Simulation summary

silver cadmium gallium oxide AgCd$_2$GaO$_4$ (I$\bar{4}$2m), electrons | r²SCAN + spin-orbit coupling (remark: The undoped crystal's own electrons and holes change the coefficient by 10 μV/K or more up to 10¹⁹ per cm³ at 300 K, up to 10¹⁹ at 600 K and up to 10²⁰ at 900 K, and the second set's often at heavier doping and lower temperature too. Those values hang on the overlap, and on giving electrons and holes the same relaxation time. r2SCAN can close a real gap. HSE06 gives these bands a gap of 1.07 eV) | S at carrier concentration 1e+18 cm⁻³ and T = 300 K: -51 uV/K | S at carrier concentration 1e+19 cm⁻³ and T = 300 K: -59 uV/K | S at carrier concentration 1e+20 cm⁻³ and T = 300 K: -29 uV/K